With collision-limit rate theory on CCSD(T)//ωB97X-D3(BJ), we obtain for the gas-phase formation of VOCl2I and AlClI2 from VOCl3 and AlI3 via ligand exchange (remark: not checked against measurements; no saddle was found, and the real rate may be far lower) a log10 of the upper-bound bimolecular rate constant in cm³/(molecule·s) at 100 °C (high-pressure limit) of -9.7, a log10 of the upper-bound bimolecular rate constant in cm³/(molecule·s) at 200 °C (high-pressure limit) of -9.6, a log10 of the upper-bound bimolecular rate constant in cm³/(molecule·s) at 300 °C (high-pressure limit) of -9.6 and a log10 of the upper-bound bimolecular rate constant in cm³/(molecule·s) at 400 °C (high-pressure limit) of -9.6.

With collision-limit rate theory on r2SCAN-D4//ωB97X-D3(BJ), we obtain for the gas-phase formation of Hf(CH3)4 and Al(CH3O)(CH3)2 from Hf(CH3O)(CH3)3 and Al(CH3)3 via ligand exchange (remark: not checked against measurements; no saddle was found, and the real rate may be far lower) a log10 of the upper-bound bimolecular rate constant in cm³/(molecule·s) at 100 °C (high-pressure limit) of -16.9, a log10 of the upper-bound bimolecular rate constant in cm³/(molecule·s) at 200 °C (high-pressure limit) of -15.3, a log10 of the upper-bound bimolecular rate constant in cm³/(molecule·s) at 300 °C (high-pressure limit) of -14.2 and a log10 of the upper-bound bimolecular rate constant in cm³/(molecule·s) at 400 °C (high-pressure limit) of -13.4.

Calculations on the homogeneous gas-phase protolytic reaction between MoH2Cl2 and H2 producing MoH3Cl and HCl with collision-limit rate theory on PBE0-D3(BJ)//ωB97X-D3(BJ) (remark: the same calculation in ωB97M-V missed its lab check on rates; no saddle was found, and the real rate may be far lower) yield a log10 of the upper-bound bimolecular rate constant in cm³/(molecule·s) at 100 °C (high-pressure limit) of -28.0, a log10 of the upper-bound bimolecular rate constant in cm³/(molecule·s) at 200 °C (high-pressure limit) of -23.8, a log10 of the upper-bound bimolecular rate constant in cm³/(molecule·s) at 300 °C (high-pressure limit) of -21.1 and a log10 of the upper-bound bimolecular rate constant in cm³/(molecule·s) at 400 °C (high-pressure limit) of -19.2.

Calculations on gas-phase abstraction from Si(CH3)4 by atomic bromine to form Si(CH2)(CH3)3 and HBr with collision-limit rate theory on PBE0-D3(BJ)//ωB97X-D3(BJ) (remark: no saddle was found, and the real rate may be far lower) yield a log10 of the upper-bound bimolecular rate constant in cm³/(molecule·s) at 100 °C (high-pressure limit) of -14.1, a log10 of the upper-bound bimolecular rate constant in cm³/(molecule·s) at 200 °C (high-pressure limit) of -12.5, a log10 of the upper-bound bimolecular rate constant in cm³/(molecule·s) at 300 °C (high-pressure limit) of -11.4 and a log10 of the upper-bound bimolecular rate constant in cm³/(molecule·s) at 400 °C (high-pressure limit) of -10.7.

Calculations on the homogeneous gas-phase protolytic reaction between Sn(OH)Cl and H2O producing Sn(OH)2 and HCl with collision-limit rate theory on PBE0-D3(BJ)//ωB97X-D3(BJ) (remark: the same calculation in ωB97M-V missed its lab check on rates; no saddle was found, and the real rate may be far lower) yield a log10 of the upper-bound bimolecular rate constant in cm³/(molecule·s) at 100 °C (high-pressure limit) of -19.6, a log10 of the upper-bound bimolecular rate constant in cm³/(molecule·s) at 200 °C (high-pressure limit) of -17.5, a log10 of the upper-bound bimolecular rate constant in cm³/(molecule·s) at 300 °C (high-pressure limit) of -16.1 and a log10 of the upper-bound bimolecular rate constant in cm³/(molecule·s) at 400 °C (high-pressure limit) of -15.1.

Calculations on the homogeneous gas-phase protolytic reaction between Zr(OH)2F2 and H2O producing Zr(OH)3F and HF with collision-limit rate theory on CCSD(T)//ωB97X-D3(BJ) (remark: the same calculation in ωB97M-V missed its lab check on rates; no saddle was found, and the real rate may be far lower) yield a log10 of the upper-bound bimolecular rate constant in cm³/(molecule·s) at 100 °C (high-pressure limit) of -15.8, a log10 of the upper-bound bimolecular rate constant in cm³/(molecule·s) at 200 °C (high-pressure limit) of -14.3, a log10 of the upper-bound bimolecular rate constant in cm³/(molecule·s) at 300 °C (high-pressure limit) of -13.3 and a log10 of the upper-bound bimolecular rate constant in cm³/(molecule·s) at 400 °C (high-pressure limit) of -12.6.

With collision-limit rate theory on ωB97M-V//ωB97X-D3(BJ), we obtain for the gas-phase Hhfac-elimination reaction Rh(hfac)(CO)2 + H2O2 → Rh(OOH)(CO)2 + Hhfac (Hhfac: hexafluoroacetylacetone (enol), hfac: hexafluoroacetylacetonate) (remark: this method missed its lab check on rates; no saddle was found, and the real rate may be far lower; a second search found a slower path, over a saddle) a log10 of the upper-bound bimolecular rate constant in cm³/(molecule·s) at 100 °C (high-pressure limit) of -22.4, a log10 of the upper-bound bimolecular rate constant in cm³/(molecule·s) at 200 °C (high-pressure limit) of -19.2, a log10 of the upper-bound bimolecular rate constant in cm³/(molecule·s) at 300 °C (high-pressure limit) of -17.1 and a log10 of the upper-bound bimolecular rate constant in cm³/(molecule·s) at 400 °C (high-pressure limit) of -15.6.

With collision-limit rate theory on CCSD(T)//ωB97X-D3(BJ), we obtain for the homogeneous gas-phase protolytic reaction between Ru(NH2)2Cl2 and NH3 producing Ru(NH2)3Cl and HCl (remark: the same calculation in ωB97M-V missed its lab check on rates; no saddle was found, and the real rate may be far lower; the pair may be trapped as a complex) a log10 of the upper-bound bimolecular rate constant in cm³/(molecule·s) at 100 °C (high-pressure limit) of -16.5, a log10 of the upper-bound bimolecular rate constant in cm³/(molecule·s) at 200 °C (high-pressure limit) of -15.1, a log10 of the upper-bound bimolecular rate constant in cm³/(molecule·s) at 300 °C (high-pressure limit) of -14.1 and a log10 of the upper-bound bimolecular rate constant in cm³/(molecule·s) at 400 °C (high-pressure limit) of -13.4.

Calculations on the gas-phase formation of Al(C2H5)3 and Zn(C2H5)F from Al(C2H5)2F and Zn(C2H5)2 via ligand exchange with collision-limit rate theory on r2SCAN-D4//ωB97X-D3(BJ) (remark: not checked against measurements; no saddle was found, and the real rate may be far lower) yield a log10 of the upper-bound bimolecular rate constant in cm³/(molecule·s) at 100 °C (high-pressure limit) of -22.3, a log10 of the upper-bound bimolecular rate constant in cm³/(molecule·s) at 200 °C (high-pressure limit) of -19.7, a log10 of the upper-bound bimolecular rate constant in cm³/(molecule·s) at 300 °C (high-pressure limit) of -18.0 and a log10 of the upper-bound bimolecular rate constant in cm³/(molecule·s) at 400 °C (high-pressure limit) of -16.8.

With collision theory for hard spheres 5 Å across, we obtain for the gas-phase ligand transfer Cu(iPr-amd) + TiCl4 → CuCl + Ti(iPr-amd)Cl3 (iPr-amd: N,N'-diisopropylacetamidinate) (remark: not checked against measurements; no saddle was found, and the real rate may be far lower; the pair may be trapped as a complex) a log10 of the upper-bound bimolecular rate constant in cm³/(molecule·s) at 100 °C (high-pressure limit) of -9.7, a log10 of the upper-bound bimolecular rate constant in cm³/(molecule·s) at 200 °C (high-pressure limit) of -9.6, a log10 of the upper-bound bimolecular rate constant in cm³/(molecule·s) at 300 °C (high-pressure limit) of -9.6 and a log10 of the upper-bound bimolecular rate constant in cm³/(molecule·s) at 400 °C (high-pressure limit) of -9.5.

With collision-limit rate theory on r2SCAN-D4//ωB97X-D3(BJ), we obtain for the gas-phase formation of MoH3Cl2 and BH2Cl from MoH2Cl3 and BH3 via ligand exchange (remark: not checked against measurements; no saddle was found, and the real rate may be far lower; the pair may lose H2 instead) a log10 of the upper-bound bimolecular rate constant in cm³/(molecule·s) at 100 °C (high-pressure limit) of -9.8, a log10 of the upper-bound bimolecular rate constant in cm³/(molecule·s) at 200 °C (high-pressure limit) of -9.7, a log10 of the upper-bound bimolecular rate constant in cm³/(molecule·s) at 300 °C (high-pressure limit) of -9.6 and a log10 of the upper-bound bimolecular rate constant in cm³/(molecule·s) at 400 °C (high-pressure limit) of -9.5.

With collision-limit rate theory on PW6B95-D3(BJ)//ωB97X-D3(BJ), we obtain for the homogeneous gas-phase protolytic reaction between Sc(OH)Cl2 and H2O producing Sc(OH)2Cl and HCl (remark: the same calculation in ωB97M-V missed its lab check on rates; no saddle was found, and the real rate may be far lower; the pair may be trapped as a complex) a log10 of the upper-bound bimolecular rate constant in cm³/(molecule·s) at 100 °C (high-pressure limit) of -14.5, a log10 of the upper-bound bimolecular rate constant in cm³/(molecule·s) at 200 °C (high-pressure limit) of -13.3, a log10 of the upper-bound bimolecular rate constant in cm³/(molecule·s) at 300 °C (high-pressure limit) of -12.5 and a log10 of the upper-bound bimolecular rate constant in cm³/(molecule·s) at 400 °C (high-pressure limit) of -11.9.

Calculations on the gas-phase formation of HfH3Cl and BH2Cl from HfH2Cl2 and BH3 via ligand exchange with collision-limit rate theory on PW6B95-D3(BJ)//ωB97X-D3(BJ) (remark: not checked against measurements; no saddle was found, and the real rate may be far lower; the pair may be trapped as a complex) yield a log10 of the upper-bound bimolecular rate constant in cm³/(molecule·s) at 100 °C (high-pressure limit) of -25.5, a log10 of the upper-bound bimolecular rate constant in cm³/(molecule·s) at 200 °C (high-pressure limit) of -22.0, a log10 of the upper-bound bimolecular rate constant in cm³/(molecule·s) at 300 °C (high-pressure limit) of -19.6 and a log10 of the upper-bound bimolecular rate constant in cm³/(molecule·s) at 400 °C (high-pressure limit) of -18.0.

With collision-limit rate theory on PW6B95-D3(BJ)//ωB97X-D3(BJ), we obtain for the homogeneous gas-phase protolytic reaction between Nb(CH3O)3F2 and CH3OH producing Nb(CH3O)4F and HF (remark: the same calculation in ωB97M-V missed its lab check on rates; no saddle was found, and the real rate may be far lower; a second search found a slower path, over a saddle) a log10 of the upper-bound bimolecular rate constant in cm³/(molecule·s) at 100 °C (high-pressure limit) of -14.0, a log10 of the upper-bound bimolecular rate constant in cm³/(molecule·s) at 200 °C (high-pressure limit) of -13.2, a log10 of the upper-bound bimolecular rate constant in cm³/(molecule·s) at 300 °C (high-pressure limit) of -12.7 and a log10 of the upper-bound bimolecular rate constant in cm³/(molecule·s) at 400 °C (high-pressure limit) of -12.3.

With collision-limit rate theory on r2SCAN-D4//ωB97X-D3(BJ), we obtain for the abstraction reaction of Al(CH3CH(CH3)O)(CH3)2 with Br in the gas phase, yielding Al(CH3C(CH3)O)(CH3)2 and HBr (remark: no saddle was found, and the real rate may be far lower; the pair may be trapped as a complex) a log10 of the upper-bound bimolecular rate constant in cm³/(molecule·s) at 100 °C (high-pressure limit) of -9.5, a log10 of the upper-bound bimolecular rate constant in cm³/(molecule·s) at 200 °C (high-pressure limit) of -9.4, a log10 of the upper-bound bimolecular rate constant in cm³/(molecule·s) at 300 °C (high-pressure limit) of -9.4 and a log10 of the upper-bound bimolecular rate constant in cm³/(molecule·s) at 400 °C (high-pressure limit) of -9.4.

With collision-limit rate theory on PBE0-D3(BJ)//ωB97X-D3(BJ), we obtain for the homogeneous gas-phase protolytic reaction between Hf(OH)2F2 and H2O producing Hf(OH)3F and HF (remark: the same calculation in ωB97M-V missed its lab check on rates; no saddle was found, and the real rate may be far lower) a log10 of the upper-bound bimolecular rate constant in cm³/(molecule·s) at 100 °C (high-pressure limit) of -16.3, a log10 of the upper-bound bimolecular rate constant in cm³/(molecule·s) at 200 °C (high-pressure limit) of -14.7, a log10 of the upper-bound bimolecular rate constant in cm³/(molecule·s) at 300 °C (high-pressure limit) of -13.7 and a log10 of the upper-bound bimolecular rate constant in cm³/(molecule·s) at 400 °C (high-pressure limit) of -12.9.